GaInP₂ [R3m, rhombohedral] ((0001)-plane biaxial strain: +2%) was studied in GFN1-xTB (tight binding), where its mean atomic volume equals 24.8 Å³ per atom.